## hydroxylated rutile SnO2(110) with 4.7 terminal OH and 4.7 bridging OH per nm², reaction O-ZnMe* + H2O → O-Zn(OH)* + CH4 (co-reactant's ligand exchange; following O-H* + ZnMe2 → O-ZnMe* + CH4; the grafted Zn is bonded to one O and one OH of the surface), surface supercell of 1.29 nm²
r2SCAN+rVV10 results
remark: sensitive to the slab's thickness
d(H–C) at the TS (bond formed): 1.43 angstrom
d(Zn–O) at the TS (bond formed): 2.09 angstrom
TS bond length of the O–H bond that is cleaved: 1.25 angstrom
TS bond length of the Zn–C bond that is cleaved: 2.12 angstrom
lower-bound estimate of the transition structure's imaginary frequency: 1363 cm-1

## HBr adsorbed on TiN(111) terminated by a complete F layer on the sites of the next N layer, undissociated, 1.08 molecules/nm²
r2SCAN+rVV10 results
remark: an idealized termination
Bader charge on the adsorbate (net, positive for electron loss): 0.01 e
ΔWF on adsorption: 0.27 eV

## ordered In0.25Al0.75P (P-43m), indium-site silver (Ag(In)), atomically ordered alloy
HSE06 results
remark: less sure for a partly filled d or f shell; the host's gap may be too narrow
charge-state transition level (0/+) referenced to the VBM: 0.21 eV
charge-state transition level (0/+) under the CBM: 2.20 eV
charge-state transition level (-/0) referenced to the VBM: 0.73 eV
charge-state transition level (-/0) under the CBM: 1.67 eV
charge-state transition level (2-/-) referenced to the VBM: 1.22 eV
charge-state transition level (2-/-) under the CBM: 1.18 eV

## the transition state of the gas-phase protolysis WCl5F + HF → WCl4F2 + HCl, singlet path
ωB97X-D3(BJ) results
r(W–Cl) for the bond being broken: 2.71 angstrom
bond order (Mayer) of the W–Cl bond undergoing cleavage: 0.52
r(H–F) for the bond being broken: 1.21 angstrom
bond order (Mayer) of the H–F bond undergoing cleavage: 0.36
d(W–F) of the forming bond: 2.12 angstrom
MBO(W···F) for the bond being formed: 0.53

## Mo2C (Pbcn), F migration by the interstitial mechanism, at the highest saddle for diffusion along [001], F next to 5 Mo and 2 C
r2SCAN results
remark: rough, from a coarse k-mesh
defect relaxation volume: 9.7 Å3

## Hf (P63/mmc), C(i) diffusion, direction of lowest diffusivity, approximately isotropic
PBEsol + harmonic transition-state theory on rescaled r2SCAN geometries and vibrations results
remark: the same calculation in r2SCAN missed its lab check on diffusivities
log₁₀[D(100 °C)/(m² s⁻¹)]: -42.9
log₁₀[D(400 °C)/(m² s⁻¹)]: -26.4
log₁₀[D(800 °C)/(m² s⁻¹)]: -18.7
activation energy for diffusion from the Arrhenius slope at 400 °C: 2.75 eV
common logarithm of the diffusion frequency factor D₀ in m²/s at 400 °C: -5.8

## grain boundary diffusion of In along the Σ5 (310)[001] symmetric tilt grain boundary in fcc Rh
r2SCAN results
remark: this method missed its lab check; may depend on the cell's width
activation enthalpy of diffusion in the [001] direction, including any defect formation enthalpy: 1.98 eV
activation enthalpy of diffusion in the [1-30] direction, including any defect formation enthalpy: 2.20 eV
activation energy in the easiest direction minus the bulk value: -1.45 eV
ΔQ + E_seg for the direction of lowest activation energy, with ΔQ = Q_gb − Q_bulk: -2.13 eV

## bare θ-TaN(0001), ending in Ta, surface Ta atom (bonded to H and 3 N, and to C of the adsorbate; level with the adsorbate-free surface's top heavy atom; one of 2 alike) beside reacted EtSH (split into C2H5 (on Ta), S (on Ta) and H (on Ta)), at a coverage of 1.12/nm²
r2SCAN+rVV10 results
remark: the surface is metastable, as it has a lower form; other products may be lower
Ta–H bond length: 2.02 angstrom
shortest Ta–N bond length: 2.22 angstrom
distance from Ta to its farthest bonded N neighbor: 2.24 angstrom
length of the Ta-C bond to the adsorbed species: 2.33 angstrom